DFT results

| compound | symmetry | case | theory | remark | result |
|---|---|---|---|---|---|
| fluorinated ZnO(10-10) in the wurtzite structure, 11.9×10¹⁴ F/cm² | - | ligand transfer F* + GaCl3 → Cl* + GaFCl2, which hands Cl to a top Zn atom (originally bonded to 4 F and 1 O), 1.34 nm² cell | r2SCAN+rVV10 | a surface atom is also pulled from its site; other bonds change too; the product has a lower form; the surface is metastable, as it has a lower form | zero-point correction to the reaction energy (from the separated reactants to the separated products) 0.02 eV |
| gas-phase reaction TeCl(OtBu) → TeCl + OtBu | - | - | r2SCAN-D4//PBE0-D3(BJ) | not checked against measurements; spin-orbit coupling is treated only roughly | bond dissociation enthalpy at 298 K 212.6 kJ/mol |
| orthorhombic Pd2Al | Pnma, no. 62 | r2SCAN structure, axes b < a < c | r2SCAN+SOC + Boltzmann transport with a constant relaxation time | the same calculation in r2SCAN missed its lab check on Hall coefficients for a constant mean free path; the mean Hall coefficient's sign depends on the scattering that is assumed | ordinary weak-field Hall coefficient at 295 K (negative if electron-like) (field along a) 1.88 ×10⁻¹⁰ m³/C; ordinary weak-field Hall coefficient at 295 K (negative if electron-like) (field along b) -0.155 ×10⁻¹⁰ m³/C; ordinary weak-field Hall coefficient at 295 K (negative if electron-like) (field along c) 2.18 ×10⁻¹⁰ m³/C; ordinary weak-field Hall coefficient at 295 K (negative if electron-like) (averaged over directions) 1.30 ×10⁻¹⁰ m³/C |
| hcp Ru(0001) / 7.3 Cl atoms per nm² / CsCl-type NiAl(110) junction | - | listed from the bottom up, matched at 13:7 surface cells, strained by up to 1.1%, close-packed rows parallel | r2SCAN + Landauer transport | this method missed its lab check on sharp joins of pure metals; an idealized interface; a lower structure may exist | specific resistance 2.47 fΩ m²; mean electron reflection probability (incident from the lower Ru) 81.8 %; mean electron reflection probability (incident from the upper NiAl) 70.1 %; Landauer conductance per area 0.3078 ×10¹⁵ S/m² |